First-principles data

| Formula | Symmetry | Case | Functional | Result |
|---|---|---|---|---|
| GeHf5N8 | Pm | neutral hafnium monovacancy (VHf) (site 3 of 5), 28-atom cell, μi = μi(pure element) | DFT-PBEsol | energy of formation 9.5 eV |
| Hf2Ti3CN4 | R3m | boron dopant on a nitrogen site (BN) (site 3 of 4), 8.33% B substitution | DFT-r2SCAN | near-Fermi-level density of states (DOS, window half-width ≈ 0.4 eV) 0.309 states/eV per atom |
| LiBr | - | film with its surfaces parallel to the (001) planes, thickness ≈ 14 Å, Ag substituted for the outermost Li | DFT-r2SCAN | E_vac − E_CBM 3.4 eV |
| Nb6PtAu | Pm-3 | - | DFT-PBEsol | near-Fermi-level density of states (DOS, window half-width ≈ 0.4 eV) 1.062 states/eV per atom; G_Hill 86.44 GPa; E_VRH 228.8 GPa; νH 0.323; isotropic aggregate VP 5.374 km s⁻¹; aggregate shear-wave velocity VS 2.745 km s⁻¹ |